Simulation summary

1. Cu3Sn in No. 194, substitutional Ir on the Sn site (IrSn), sublattice concentration 1/6: LDA (remark: doubtful: it includes the strain energy of another functional's geometry) ΔE_sub 0.9 eV
2. Al2AsBP2 in No. 156, substitutional Sb on the As site (SbAs) (next to 4 Al), sublattice concentration 1/8: SCAN+rVV10 (remark: doubtful: it includes the strain energy of another functional's geometry) ΔE_sub 1.8 eV
3. SrHfO3 in Pnma, K substituting for Sr, 1 in 8: AM05 (remark: doubtful: it includes the strain energy of another functional's geometry) ΔE_sub 4.7 eV
4. O3SrTe in No. 14, substitutional Bi on the Te site (BiTe), sublattice concentration 1/8: HSE06 ΔE_sub 2.1 eV
5. Au5Sn in No. 155, substitutional Y on the Au site (YAu) (next to 10 Au and 2 Sn), sublattice concentration 1/20: optB86b-vdW (remark: doubtful: it includes the strain energy of another functional's geometry) ΔE_sub -2.3 eV
6. Zr2TiCN2 in P3m1, Ta substituting for Zr (next to 3 C and 3 N), 1 in 8: PBEsol ΔE_sub 0.9 eV
7. CoFe2O9Sr3 in No. 164, substitutional K on the Sr site (KSr) (site 2 of 2), sublattice concentration 1/9: PBEsol ΔE_sub 4.2 eV
8. Pd7Sn in No. 225, substitutional Al on the Sn site (AlSn), sublattice concentration 1/4: LDA (remark: doubtful: it includes the strain energy of another functional's geometry) ΔE_sub -0.5 eV
9. Pb7STe6 in No. 12, substitutional Na on the Pb site (NaPb) (site 4 of 4), sublattice concentration 1/21: SCAN+rVV10 (remark: doubtful: it includes the strain energy of another functional's geometry) ΔE_sub -0.6 eV
10. AlCo2Ge in No. 123, substitutional In on the Ge site (InGe), sublattice concentration 1/8: HSE06 (remark: doubtful: the cells may be in different spin or electronic states, so their differences needn't come from the stated change) ΔE_sub -4.0 eV
11. Al3Mg3Zn in No. 176, substitutional Hg on the Al site (HgAl), sublattice concentration 1/12: HSE06 (remark: doubtful: it includes the strain energy of another functional's geometry) ΔE_sub -0.2 eV
12. CaIn4MnS8 in No. 160, substitutional Ga on the In site (GaIn) (4-fold site), sublattice concentration 1/8: HSE06 (remark: not the ground state) ΔE_sub 0.4 eV